First-principles data

the reaction cyclo[CH2CH2CH2CHCH]* → cyclo[CH2CH2CHCHCH]* + H* on Cu(111)
functional: rev-vdW-DF2
TS C···H distance (bond cleavage): 1.69 Å
magnitude of the TS imaginary frequency with the slab atoms held fixed: 938 cm-1
total net Bader charge of the adsorbed species in the TS geometry: -0.21 e
ZPE difference between transition state and initial state: -0.20 eV

CH$_{2}$CH* + O* → C$_{2}$H$_{2}$* + OH* on Co(0001)
functional: rev-vdW-DF2
TS C···H distance (bond cleavage): 1.44 Å
H–O distance in the transition state, forming bond: 1.29 Å
magnitude of the TS imaginary frequency with the slab atoms held fixed: 1514 cm-1
total net Bader charge of the adsorbed species in the TS geometry: -1.33 e
ZPE difference between transition state and initial state: -0.14 eV

CCHCH$_{2}$CCCH$_{2}$CHC(a) → CCHCH$_{2}$CCCHCHC(a) + H(a) on the Rh(211) facet
functional: rev-vdW-DF2
TS C···H distance (bond cleavage): 1.52 Å
magnitude of the TS imaginary frequency with the slab atoms held fixed: 810 cm-1
total net Bader charge of the adsorbed species in the TS geometry: -1.03 e
ZPE difference between transition state and initial state: -0.13 eV

CHNH$_{2}$(a) → CNH$_{2}$(a) + H(a) on the Ir(111) facet
functional: rev-vdW-DF2
TS C···H distance (bond cleavage): 1.18 Å
magnitude of the TS imaginary frequency with the slab atoms held fixed: 106 cm-1
total net Bader charge of the adsorbed species in the TS geometry: -0.04 e
ZPE difference between transition state and initial state: -0.13 eV

the reaction cyclo[C(CCH)CHCHCHCHCH]* → cyclo[C(CCH)CCHCHCHCH]* + H* on Mo(110) precovered with 10.7 O per nm², 1.12 nm² cell
functional: rev-vdW-DF2
remark: the layer has a lower arrangement that the search missed; the layer rearranges into a higher form than its reference, and a lower one may exist
TS C···H distance (bond cleavage): 1.73 Å
magnitude of the TS imaginary frequency with the slab atoms held fixed: 745 cm-1
total net Bader charge of the adsorbed species in the TS geometry: -1.26 e
ZPE difference between transition state and initial state: -0.16 eV

reaction Ru(C2H5)Cp(CO)2* → Ru(C2H4)Cp(CO)2* + H* on Ru(0001) precovered with 1.3 (Cp) per nm², 1.59 nm² cell
functional: rev-vdW-DF2
TS C···H distance (bond cleavage): 1.56 Å
magnitude of the TS imaginary frequency with the slab atoms held fixed: 985 cm-1
total net Bader charge of the adsorbed species in the TS geometry: -1.12 e
ZPE difference between transition state and initial state: -0.19 eV

dissociation of adsorbed CH into adsorbed C and H atoms on the Al/Co-terminated CoAl(110) surface
functional: rev-vdW-DF2
TS C···H distance (bond cleavage): 1.53 Å
magnitude of the TS imaginary frequency with the slab atoms held fixed: 841 cm-1
total net Bader charge of the adsorbed species in the TS geometry: -1.50 e
ZPE difference between transition state and initial state: -0.11 eV

surface dissociation step CH$_{2}$CHNH$_{2}$* + * → CHCHNH$_{2}$* + H* on Al/Ni-terminated NiAl(110)
functional: rev-vdW-DF2
TS C···H distance (bond cleavage): 1.73 Å
magnitude of the TS imaginary frequency with the slab atoms held fixed: 736 cm-1
total net Bader charge of the adsorbed species in the TS geometry: -0.93 e
ZPE difference between transition state and initial state: -0.15 eV

CH$_{2}$OH* → CHOH* + H* on the Si-terminated NbSi$_{2}$(10-12) surface
functional: rev-vdW-DF2
TS C···H distance (bond cleavage): 1.69 Å
magnitude of the TS imaginary frequency with the slab atoms held fixed: 992 cm-1
total net Bader charge of the adsorbed species in the TS geometry: -0.94 e
ZPE difference between transition state and initial state: -0.17 eV

reaction Co(iPr-dad)* → Co(CH3CH(CH3)NCHCNCH(CH3)CH3)* + H* on Si-terminated CoSi2(111), iPr-dad: 1,4-diisopropyl-1,4-diazabutadiene
functional: rev-vdW-DF2
remark: the barrier may be too low, as DFT didn't follow the whole path
TS C···H distance (bond cleavage): 1.52 Å
magnitude of the TS imaginary frequency with the slab atoms held fixed: 625 cm-1
total net Bader charge of the adsorbed species in the TS geometry: -1.54 e
ZPE difference between transition state and initial state: -0.18 eV

the reaction CH3CH(CH2)CH3* → CH3CH(CH2)CH2* + H* on Al/Ir-terminated IrAl(110)
functional: rev-vdW-DF2
TS C···H distance (bond cleavage): 1.51 Å
magnitude of the TS imaginary frequency with the slab atoms held fixed: 757 cm-1
total net Bader charge of the adsorbed species in the TS geometry: -0.23 e
ZPE difference between transition state and initial state: -0.09 eV

the reaction CH3CH2C(O)CHCHCHCH* → CH3CHC(O)CHCHCHCH* + H* on Ni(111)
functional: rev-vdW-DF2
TS C···H distance (bond cleavage): 1.50 Å
magnitude of the TS imaginary frequency with the slab atoms held fixed: 770 cm-1
total net Bader charge of the adsorbed species in the TS geometry: -0.99 e
ZPE difference between transition state and initial state: -0.15 eV

the reaction cyclo[CH2CH2CHCHCH]* → CpH* + H* on N-terminated ε-TaN(10-11)
functional: rev-vdW-DF2
remark: the barrier may be too low, as DFT didn't follow the whole path
TS C···H distance (bond cleavage): 1.60 Å
magnitude of the TS imaginary frequency with the slab atoms held fixed: 561 cm-1
total net Bader charge of the adsorbed species in the TS geometry: -0.54 e
ZPE difference between transition state and initial state: -0.10 eV